{"compound": "cesium lead neptunium sulfide (Cs2PbNpS4)", "space_group": "P2/m, #10", "method": "r2SCAN+rVV10", "mh at 2° to [100] [m_e]": 0.47, "b-axis hole mass mh,b [m_e]": 1.1, "hole effective mass at 2° from the c* axis [m_e]": 2.2}
{"compound": "rubidium sodium scandium fluoride (RbNaScF5)", "space_group": "C2/c, #15", "method": "DFT-r2SCAN", "b-axis hole mass mh,b [m_e]": 12, "mh at 2° to [100] [m_e]": 17}
{"compound": "indium gallium aluminum oxide (InGa2AlO6)", "space_group": "C2/c, #15", "method": "DFT-r2SCAN", "mh at 22° to [100] [m_e]": 0.89, "hole effective mass at 22° from the c* axis [m_e]": 6.7, "b-axis hole mass mh,b [m_e]": 26}
{"compound": "rubidium copper chloride (Rb3CuCl5)", "space_group": "Ibam, #72", "method": "r2SCAN+rVV10", "b-axis hole mass mh,b [m_e]": 2.7, "hole effective mass along [001] [m_e]": 3.5, "hole effective mass along [100] [m_e]": 34}